DFT results

## Na3TmHg2Pb2 intermetallic (#160)
a learned potential, quasi-harmonic to first order, on a structure that the potential relaxed and DFT didn't results
MLIP-predicted CLTE at T = 300 K, averaged over the three axes: 29.9 ppm/K
MLIP-predicted mode-averaged Gruneisen parameter at T = 300 K: 1.80
thermal pressure coefficient at 300 K from a machine-learning potential: 2.91 MPa/K
linear thermal expansion coefficient along the a axis at 300 K from a machine-learning potential: 34.2 ppm/K
b-axis CTE at 300 K (ML potential): 34.2 ppm/K
MLIP-predicted c-axis CTE at 300 K: 21.4 ppm/K

## Ge3Ir2Te3 (#148)
r2SCAN+rVV10 results
net magnetic moment μ: 0.00 μB/atom

## cesium hexafluorotantalate (#148)
r2SCAN, of the electrons alone, at long wavelengths results
birefringence δ: 0.021
refr. index: 1.488

## Li2BeSbH (#156)
HSE06 hybrid DFT results
atomic volume: 16.1 Å^3/atom

## K2PdI4 (P4/mmm)
r2SCAN, of the electrons alone, at long wavelengths results
birefringence δ: 0.328
refr. index: 1.892

## aluminum monosulfide (#194)
r2SCAN+rVV10 results
electron effective mass: 0.55 m₀

## CaPdH (P4/mmm)
isotropic Eliashberg theory in PBEsol results
isotropic Migdal–Eliashberg critical temperature: 0.0 K

## cesium sodium actinium oxide (Cs4Na3Ac7O14) (#166)
r2SCAN meta-GGA results
static εr: 20.1